Calculated properties

1. α-cristobalite SiO2(101) with 4.9 single silanols per nm², band of the O-H stretch of weakly hydrogen-bonded OH bonded to Si (the higher in wavenumber of 2 such; 3 modes per cell) at the reacting site before the step O-H* + Si(nPr)(OMe)3 → O-Si(nPr)(OMe)2* + MeOH, 1.6 nm² cell: GGA-PBEsol mean length of the stretching bonds 0.979 Å
2. H-terminated Si(110) (apart from the reaction site), band of the Si-H stretch of SiH bonded to three Si (one mode per cell) beside the reacting site before the step Si2H6(g) → SiH3* + SiH3* (at two bonded surface atoms (bare Si and bare Ge)), computational cell 1.3 nm² in area: GGA-PBEsol mean length of the stretching bonds 1.509 Å
3. hydroxylated α-Al2O3(0001) slab bearing 15.3 bridging OH per square nanometer of surface, band of the O-H stretch of hydrogen-bonded OH bonded to two Al and Ru (one mode per cell) at the reacting site after the step Ru(chd)(CO)3 → Ru(chd)(CO)2* + CO (chd = 1,3-cyclohexadiene), computational cell 1.4 nm² in area: rev-vdW-DF2 (remark: the product may have lower forms) mean length of the stretching bonds 0.994 Å
4. (0001)-oriented β-Si3N4 with 6.0 NH2 and 6.0 NH surface species per nm², band of the Mo-N stretch of N bonded to Mo and Si (mixed with the Si-N stretch of N bonded to Mo and Si; twist of NH2 bonded to two Si; one mode per cell) at the reacting site before the step N-MoF5* + N2H4 → N-MoF4(NHNH2)* + HF (earlier: MoF6 binds at N-H and loses F as HF; one surface proton had also moved), computational cell 1.5 nm² in area: GGA-PBEsol mean length of the stretching bonds 1.784 Å
5. clean Mo(110), band of the C-C stretch of CH3 bonded to C (mixed with the rock of CH3 bonded to C; symmetric N-C stretch of CH bonded to two C and N; the highest in wavenumber of 3 such; one mode per cell) at the reacting site after the step SiH3(NiPr2) → SiH3* + NiPr2*, computational cell 1.1 nm² in area: r2SCAN+rVV10 (remark: the product may have lower forms) mean length of the stretching bonds 1.527 Å, Cartesian force constant between the bond's two atoms (along the bond) 16.7 eV/Å², share of the named motion in the band 40 %
6. amorphous InGaZnO4 with a surface OH density of 6.9 nm⁻², band of the Ga-O stretch of OH bonded to Ga (mixed with the rock of CH3 bonded to Ga; the higher in wavenumber of 2 such; one mode per cell) at the reacting site before the step O-GaMe2* + H2O → O-GaMe(OH)* + CH4 (earlier: GaMe3 binds at O-H and loses Me as CH4), computational cell 1.2 nm² in area: rev-vdW-DF2 (remark: one small patch, and a learned potential made the glass) mean length of the stretching bonds 1.802 Å
7. Ru(0001), with a quarter layer of O in hcp hollows (2×2), band of the symmetric N-C stretch of CH3 bonded to N (4 modes per cell) at the reacting site after the step Hf(NMe2)4 → Hf(NMe2)3* + NMe2*, 1.0 nm² cell: r2SCAN+rVV10 (remark: the product may have lower forms) mean length of the stretching bonds 1.461 Å, Cartesian force constant between the bond's two atoms (along the bond) 18.6 eV/Å²